D019 Ni3Sn (r2SCAN structure) was studied in HSE, where its Fermi velocity averaged over the Fermi surface equals 6.18 ×10⁵ m/s.
W2B (I4/mcm) (r2SCAN structure) was studied in HSE (remark: the lattice has imaginary phonons at 295 K in one or more functionals), where its Fermi velocity averaged over the Fermi surface equals 7.41 ×10⁵ m/s.
CaPt5 (P6/mmm) (r2SCAN structure) was studied in LAK, where its Fermi velocity averaged over the Fermi surface equals 6.31 ×10⁵ m/s.
Within HSE, Nb (Im-3m) (r2SCAN structure) is found to have a Fermi velocity averaged over the Fermi surface of 7.78 ×10⁵ m/s.
Within r2SCAN with spin–orbit coupling, MoNi4 (I4/m) (r2SCAN structure) is found to have a Fermi velocity averaged over the Fermi surface of 2.32 ×10⁵ m/s.
Within r²SCAN, LaRhSi3 (I4mm) (r2SCAN structure) is found to have a Fermi velocity averaged over the Fermi surface of 6.30 ×10⁵ m/s.
Within GGA-PBEsol, covellite CuS (P63/mmc) (r2SCAN structure) is found to have a Fermi velocity averaged over the Fermi surface of 5.18 ×10⁵ m/s.
D022-TiGa3 (I4/mmm) (r2SCAN structure) was studied in HSE, where its Fermi velocity averaged over the Fermi surface equals 8.20 ×10⁵ m/s.